Computed values

DFT-PBE predicts that LiV₂O₄ in P2/m has a shortest distance from V to another atom of 1.959 Å.
DFT-PBE predicts that VO2(B) in C2/m has a shortest distance from V to another atom of 1.702 Å.